* h-boron nitride, Si–vacancy defect pair (Si_B–Va_B), at the measured lattice, charge -1, spin 1/2, about C1 symmetry, nucleus: N with 3 B at 1.44 to 1.47 Å, 2.44 Å from the atom with the most spin: DD-PBE0 on HSE06 geometries ¹⁴N isotropic hyperfine coupling constant 11.2 MHz, ¹⁴N dipolar HFCC A_dip (A∥ = A_iso + 2A_dip) 1.87 MHz, ¹⁴N NQCC -0.19 MHz, Voronoi spin population of the atom 0.029 electrons
* 2H-aluminum nitride, Ga–Zr defect pair (Ga_Al–Zr_Al), charge 0, spin 1/2, about Cs symmetry, nucleus: N with 3 Al at 1.85 to 1.87 Å and 1 Zr at 2.14 Å, 2.14 Å from the atom with the most spin: PBEsol on HSE06 geometries ¹⁴N isotropic hyperfine coupling constant 0.22 MHz, ¹⁴N dipolar HFCC A_dip (A∥ = A_iso + 2A_dip) 1.89 MHz, Voronoi spin population of the atom 0.052 electrons
* wurtzite gallium(III) nitride in P6₃mc, Sc–N defect pair (Sc_Ga–Nᵢ), charge +1, spin 1, about Cs symmetry, nucleus: N with 1 N at 1.26 Å, 2 Ga at 1.98 Å and 1 Sc at 2.59 Å, part of the defect, 1.26 Å from the atom with the most spin: HSE ¹⁴N isotropic hyperfine coupling constant 11.2 MHz, ¹⁴N dipolar HFCC A_dip (A∥ = A_iso + 2A_dip) 10.3 MHz, ¹⁴N NQCC 0.62 MHz, η_Q 0.25, Voronoi spin population of the atom 0.731 electrons, atomic s spin population ρ_s (PAW sphere) 0.016 electrons
* β-silicon nitride in P6₃/m, vanadium-on-Si substitution, charge -2, spin 3/2, about Cs symmetry, nucleus: N with 2 Si at 1.63 to 1.65 Å and 1 V at 1.98 Å, 1.98 Å from the atom with the most spin, mean of 2 alike: DD-PBE0 on HSE06 geometries ¹⁴N isotropic hyperfine coupling constant -3.18 MHz, ¹⁴N dipolar HFCC A_dip (A∥ = A_iso + 2A_dip) 0.29 MHz, ¹⁴N NQCC 1.34 MHz, Voronoi spin population of the atom 0.054 electrons
* Si2N2O in Cmc21, B on Si's site next to N on O's site, charge +1, spin 1/2, about C1 symmetry, nucleus: N with 1 N at 1.53 Å and 3 Si at 1.77 to 1.83 Å, 1.53 Å from the atom with the most spin: r²SCAN on HSE06 geometries (remark: in a test radical the isotropic part was over 25% off the all-electron value) ¹⁴N isotropic hyperfine coupling constant 2.22 MHz, ¹⁴N dipolar HFCC A_dip (A∥ = A_iso + 2A_dip) 3.65 MHz
* rutile SnO2 in P42/mnm, N on O's site next to N on O's site, charge +2, spin 1, about C1 symmetry, nucleus: N with 1 N at 1.28 Å and 2 Sn at 2.12 to 2.34 Å, part of the defect and with the most spin: DD-PBE0 on HSE06 geometries ¹⁴N isotropic hyperfine coupling constant 16.8 MHz, ¹⁴N dipolar HFCC A_dip (A∥ = A_iso + 2A_dip) -12.0 MHz, Voronoi spin population of the atom 0.882 electrons
* polar orthorhombic hafnium dioxide in Pca2₁, N–N defect pair (N_O–N_O), charge -1, spin 1/2, on the O site with 3 Hf at a mean 2.10 Å and the O site with 4 Hf at a mean 2.18 Å, about C1 symmetry, nucleus: N with 3 Hf at 2.10 to 2.17 Å, part of the defect and with the most spin: PBEsol on HSE06 geometries (remark: this charge is never the stable one; the electron may be partly the host's own) ¹⁴N isotropic hyperfine coupling constant 15.1 MHz, ¹⁴N dipolar HFCC A_dip (A∥ = A_iso + 2A_dip) 31.7 MHz, ¹⁴N NQCC 5.34 MHz, Voronoi spin population of the atom 0.715 electrons
* hexagonal La2O3 in P-3m1, N on O's site next to N on O's site, charge +1, spin 1/2, on the O site with 6 La at a mean 2.73 Å and the O site with 4 La at a mean 2.39 Å, about Cs symmetry, nucleus: N with 1 N at 1.36 Å and 3 La at 2.34 to 2.50 Å, part of the defect, 1.36 Å from the atom with the most spin: DD-PBE0 on HSE06 geometries (remark: this charge is never the stable one) ¹⁴N isotropic hyperfine coupling constant 8.35 MHz, ¹⁴N dipolar HFCC A_dip (A∥ = A_iso + 2A_dip) 18.5 MHz, ¹⁴N NQCC -4.05 MHz, Voronoi spin population of the atom 0.389 electrons
* bixbyite In2O3 in Ia-3, Al on In's site next to N on O's site, charge +2, spin 1/2, on the In site with 6 O at a mean 2.19 Å, about C1 symmetry, nucleus: N with 1 O at 1.37 Å, 1 Al at 1.91 Å and 1 In at 2.53 Å, part of the defect and with the most spin: DD-PBE0 on HSE06 geometries ¹⁴N isotropic hyperfine coupling constant 28.5 MHz, ¹⁴N dipolar HFCC A_dip (A∥ = A_iso + 2A_dip) 35.6 MHz, ¹⁴N NQCC -5.98 MHz, Voronoi spin population of the atom 0.711 electrons
* HfZrO₄ (HZO) in Pc, N–Si defect pair (N_O–Si_Hf), polar orthorhombic phase, Hf and Zr in alternate (001) planes, charge 0, spin 1/2, on the O site with 2 Hf and 1 Zr at a mean 2.11 Å, about C1 symmetry, nucleus: N with 1 Si at 1.83 Å, 1 Hf at 2.25 Å and 1 Zr at 2.32 Å, part of the defect and with the most spin: HSE (remark: this charge is never the stable one) ¹⁴N isotropic hyperfine coupling constant 25.8 MHz, ¹⁴N dipolar HFCC A_dip (A∥ = A_iso + 2A_dip) 38.6 MHz, ¹⁴N NQCC 4.91 MHz, η_Q 0.41, Voronoi spin population of the atom 0.849 electrons, atomic s spin population ρ_s (PAW sphere) 0.020 electrons
* C in Fd-3m, N on C's site next to a vacancy of C, charge 0, spin 1/2, about Cs symmetry, nucleus: N with 3 C at 1.47 to 1.48 Å, part of the defect, 2.74 Å from the atom with the most spin: r²SCAN on HSE06 geometries (remark: may be spin-contaminated; in a test radical the isotropic part was over 25% off the all-electron value) ¹⁴N isotropic hyperfine coupling constant 8.10 MHz, ¹⁴N dipolar HFCC A_dip (A∥ = A_iso + 2A_dip) 1.78 MHz
* anatase titania, N–Y defect pair (N_O–Y_Ti), charge +1, spin 1/2, about Cs symmetry, nucleus: N with 1 O at 1.34 Å, 2 Ti at 1.98 to 2.13 Å and 1 Y at 2.42 Å, part of the defect and with the most spin: HSE ¹⁴N isotropic hyperfine coupling constant 25.5 MHz, ¹⁴N dipolar HFCC A_dip (A∥ = A_iso + 2A_dip) 35.3 MHz, Voronoi spin population of the atom 0.679 electrons, atomic s spin population ρ_s (PAW sphere) 0.017 electrons, site-projected net spin of p character (PAW sphere) 0.451 electrons
* cubic Y2O3 in Ia-3, N on O's site next to a vacancy of O, charge +2, spin 1/2, about C1 symmetry, nucleus: N with 4 Y at 2.21 to 2.89 Å, part of the defect and with the most spin: DD-PBE0 on HSE06 geometries ¹⁴N isotropic hyperfine coupling constant 14.9 MHz, ¹⁴N dipolar HFCC A_dip (A∥ = A_iso + 2A_dip) 36.1 MHz, ¹⁴N NQCC 6.26 MHz, Voronoi spin population of the atom 0.876 electrons